With DFT (PBE), we obtain for a (11-20)-oriented Cr3Te2Se surface [#187] (3.8 Å thick) (remark: doubtful: it includes the strain energy of another functional's geometry) an E_surf of 0.22 J m-2. Calculations on a (11-20)-oriented Na3Cl2I surface [#164] (8.5 Å thick) with vdW-DF2 (remark: doubtful: it includes the strain energy of another functional's geometry) yield an E_surf of 0.32 J m-2.